Si:P (37 nm, 7.5×10²⁰ cm⁻³) on Si:B (1×10¹⁸ cm⁻³) annealed for 0.0018 s at 1250 °C with 0.6× interstitials | VASP (r2SCAN) with the Fermi model | drive-in 8.52 nm | sheet resistance 126 Ω/sq | slope at the junction 0.808 nm/decade | active dopant at the surface 32.4 10¹⁹ cm⁻³
Zr₃Mn₃BAs₂ (P6̄2m) | DFT-r2SCAN | largest atomic moment 3.23 μB | magnetisation 0.69 T | size of the spin polarisation at Fermi level 39 % | lead of parallel spins over the best other order 40 meV per magnetic atom
cubic KTaO₃ | DFT-r2SCAN | density 7.01 g/cm³ | energy above competing phases -87 meV/atom | cohesive energy 6.37 eV/atom; vs lab value: density 7.013 g/cm³ (perovskite type, X-ray cell volume)
AuInCl₆ (C2) | r2SCAN+rVV10 | volume 26.1 Å³/atom
diamond (C), doped with 10^19.6 cm⁻³ B, grown at 1100 °C | VASP (PBEsol with hybrid band edges) (remark: in holes, at the solubility limit) | log10 of the doping limit per cm³ 15.86
YAsS (P21/m), no spin | DFT-r2SCAN | density 5.20 g/cm³ | cohesive energy 5.11 eV/atom | states at Fermi level 0.01 per eV per atom
ScIr₃B (Pm3̄m), (111) slab | DFT-r2SCAN | surface energy 2.20 J/m2
ScIrAs (Pnma), (100) surface | PET-MAD | adsorption energy of whole CH4 by a learned potential, which relaxed the structures -0.42 eV | energy of CH4's fragments side by side by a learned potential, which relaxed the structures -0.22 eV
Li₄MgZnO₄ (P3̄m1) | DFT-r2SCAN | formation energy -2.08 eV/atom
Ge: germanium with 2 C and 1 P added, and 4 Ge removed, in charge state +1, structure 8bb10d | Our DFT code (PBEsol) | energy from the start 0.04 eV
LiSbO₃ (R3̄) | DFT-HSE06 | calculated band gap 4.90 eV
Mg₂(F₂BDC)(BDC)(TED) (TED = triethylenediamine) | Our DFT code (PBE-D4) | binding of NF3 16.6 kJ/mol | density 0.728 g/cm³ | largest sphere that fits 9.18 Å | largest sphere that passes 7.4 Å
ScNi2In (Fm-3m), (110) surface | RPBE | adsorption energy of C by RPBE 1.68 eV
Ni₃Ga₄ (P4/mmm) | DFT-PBE | calculated band gap 0.00 eV
KCl3 (Pbca) | DD-r2SCANH | excess of the least direct gap over the band gap by DD-r2SCANH 0.07 eV
Si: silicon with 2 B and 1 Pt added, and 1 Si removed, in charge state −2, structure b00e8d | DFT-r2SCAN | energy from the start -1.27 eV